Computed values

formula & space group & system & expt. & functional & result \\
\hline
L12 Fe3Pt & Pm-3m & - & ordered moment = 2.7 μB (ordered fcc, for Fe) & r²SCAN & density of states within about 0.2 eV of the Fermi level 0.990 states/eV per atom; mean Fermi velocity 2.878 10⁵ m/s; spin polarisation near the Fermi level -72.93 %; largest spin moment on one atom 3.088 μB \\
rhombohedral Pb2SeTe & #166 & (11-20) surface plane, 9.0 Å slab & - & GGA-PBE & electron affinity 3.74 eV \\
zirconium(III) nitride (ZrN) & - & (10-10)-oriented film, approximately 11 Å thick, with P on the outermost N sites & - & GGA-PBEsol & work function 4.88 eV \\
hexagonal Au3Ca3PSb2 & #174 & - & - & PET-OMat-S (machine-learned potential) & elastic constant C44 24.93 GPa; highest zone-centre vibration of the computed cell 229.9 cm⁻¹ \\
triclinic Ge2HfSiN4O2 & #1 & - & - & GGA-PBE & electron effective mass 0.46 m_e \\
rhombohedral SnGe4SeTe4 & #160 & (11-20) surface plane, 4.2 Å slab & - & HSE03 & calculated band gap 1.16 eV \\
trigonal Ga3InSe3S & #156 & indium-site tin (Sn_In), site fraction 1/4 & - & PBE+D3(BJ) & lattice constant a 3.798 Å; lattice constant c 15.86 Å; mean distance from the doped site to its 4 nearest neighbours 2.641 Å; change in volume per atom -0.290 % \\
trigonal AlGaAs2 & #156 & (11-20) surface plane, 4.0 Å slab & - & SevenNet-l3i5 (machine-learned potential) & surface energy 0.49 J/m2 \\